Computed values

According to HSE06 ΔSCF on r2SCAN+rVV10 geometries, a surface Hf atom (bonded to 4 O and 2 H, and to Si of the adsorbate; 0.8 Å below the adsorbate-free surface's top heavy atom) beside intact adsorbed SiH4 on clean monoclinic HfO2(001) slab (coverage 0.95 per nm²) (remark: its lab check passed, but had no case like this; the surface is metastable, as it has a lower form; its calibration, in a metal, may not carry over; at best metastable, as a reacted form is lower; a bond of the surface opens; less sure for a transition metal in a compound) has a BE(Hf 4f7/2) relative to E_vac of the surface prior to adsorption (single-line experimental calibration) of 22.00 eV.
According to rev-vdW-DF2, the band of the O-H stretch of OH bonded to Hf (the 2nd highest in wavenumber of 3 such; one mode per cell) at the reacting site before the step Hf-O-H* + AlMe3 → Hf-O-AlMe2* + CH4 (earlier: HfCl4 binds at O-H and loses Cl as HCl, then H2O replaces the grafted group's Cl with OH, releasing HCl (three times)) on SiO2(101) (α-cristobalite, 4.9 single silanols/nm²) (1.6 nm² cell) has an average length of the stretching bonds of 0.969 Å.